Calculations on 211 MAX phase vanadium aluminum carbide with LDA yield a density of states within about 0.4 eV of the Fermi energy of 0.546 states/eV per atom.
Calculations on Nb₂CrFe₃ (space group No. 166) with mTASK yield a density of states within about 0.4 eV of the Fermi energy of 1.177 states/eV per atom.
Calculations on Ru at the Fe position (Ru_Fe) in SrSc₂FeO₆ (space group No. 148) (1 in 4) with r²SCAN (remark: doubtful: two programs disagree under PBEsol) yield a density of states within about 0.4 eV of the Fermi energy of 0.133 states/eV per atom, a total magnetic moment per cell of 16 μ_B and a largest local magnetic moment (spin contribution) of 3.599 μ_B.
With r²SCAN, we obtain for Ti at the Mn position (Ti_Mn) in NbMnRu₂ (space group No. 123) (1 in 8) a density of states within about 0.4 eV of the Fermi energy of 0.489 states/eV per atom, a spin polarization ratio near the Fermi energy of 49.68 %, a total magnetic moment per cell of 28.68 μ_B and a largest local magnetic moment (spin contribution) of 3.783 μ_B.
Calculations on FeNbGe₂ (space group No. 129) with r²SCAN yield a density of states within about 0.4 eV of the Fermi energy of 0.372 states/eV per atom, a spin polarization ratio near the Fermi energy of -34.00 % and a largest local magnetic moment (spin contribution) of 2.873 μ_B.
With BEEF-vdW, we obtain for Sn2Si3C2Ge3 (space group I-4m2) a density of states within about 0.4 eV of the Fermi energy of 0.117 states/eV per atom.
Calculations on FeCoNi₆ (space group No. 63) with HISS (remark: doubtful: the run may have ended in a false, metastable or unconverged electronic or spin state) yield a density of states within about 0.4 eV of the Fermi energy of 0.214 states/eV per atom and a spin polarization ratio near the Fermi energy of -8.56 %.
Calculations on PtCoGa (space group No. 2) with GGA-PBEsol yield a density of states within about 0.4 eV of the Fermi energy of 0.921 states/eV per atom, a spin polarization ratio near the Fermi energy of -56.26 % and a largest local magnetic moment (spin contribution) of 1.375 μ_B.